Simulation summary

monoclinic hafnium dioxide in P21/c, defect pair of a substitutional N impurity at the O site and a substitutional Y impurity at the Hf site (N_O–Y_Hf)
functional: DFT-HSE06
remark: the host may rearrange around N_O–Y_Hf(+5); N_O–Y_Hf(+5) may not be converged; the host may rearrange around N_O(+6); N_O(+6) may not be converged; the host may rearrange around Y_Hf(+1)
binding energy of the complex (Fermi level at the host's own trapped hole's level, positive if bound): 1.09 eV

monoclinic zirconium oxide in P21/c, defect pair of a substitutional Ge impurity at the Zr site and a substitutional Sr impurity at the Zr site (Ge_Zr–Sr_Zr)
functional: DFT-HSE06
remark: the host may rearrange around Ge_Zr–Sr_Zr(0); the host may rearrange around Sr_Zr(0)
binding energy of the complex (neutral pair from neutral constituents, positive if bound): 1.21 eV

HfZrO4 in Pc, C on O's site next to La on Zr's site, an ordered alloy
functional: DFT-r2SCAN
binding energy of the complex ((C_O-La_Zr) (q = +1) from C_O (q = +2) + La_Zr (q = -1), positive if bound): 0.97 eV
binding energy of the complex ((C_O-La_Zr) (q = 0) from C_O (q = +1) + La_Zr (q = -1), positive if bound): 0.86 eV
binding energy of the complex ((C_O-La_Zr) (q = -1) from C_O (q = 0) + La_Zr (q = -1), positive if bound): 0.64 eV
binding energy of the complex ((C_O-La_Zr) (q = -3) from C_O (q = -2) + La_Zr (q = -1), positive if bound): -0.86 eV

alpha-aluminium oxide, defect pair of a substitutional C impurity at the Al site and a native O interstitial (C_Al–O_i)
functional: PBE0
remark: some electrons of C_Al–O_i(-5) may be the host's own; C_Al–O_i(-5) may not be converged; the host may rearrange around C_Al(-3)
binding energy of the complex ((C_Al-O_i) (q = -5) from C_Al (q = -3) + O_i (q = -2), positive if bound): -0.12 eV

4H-SiC in P63mc, P on C's site next to interstitial C
functional: DFT-HSE06
remark: P_C–C_i(+3) has rearranged away from the named sites
binding energy of the complex ((P_C-C_i) (q = +3) from P_C (q = +1) + C_i (q = +2), positive if bound): -0.78 eV

monoclinic gallia, defect pair of a substitutional F impurity at the O site and a substitutional N impurity at the O site (F_O–N_O)
functional: PBE0
binding energy of the complex ((F_O-N_O) (q = +2) from F_O (q = +1) + N_O (q = +1), positive if bound): -0.35 eV
binding energy of the complex ((F_O-N_O) (q = +1) from F_O (q = +1) + N_O (q = 0), positive if bound): 0.06 eV
binding energy of the complex ((F_O-N_O) (q = 0) from F_O (q = +1) + N_O (q = -1), positive if bound): 0.73 eV

quartz (silicon dioxide) in P3221, defect pair of a substitutional As impurity at the Si site and a substitutional B impurity at the Si site (As_Si–B_Si)
functional: DFT-r2SCAN
binding energy of the complex ((As_Si-B_Si) (q = +1) from As_Si (q = +1) + B_Si (q = 0), positive if bound): 0.42 eV
binding energy of the complex ((As_Si-B_Si) (q = 0) from As_Si (q = +1) + B_Si (q = -1), positive if bound): 1.44 eV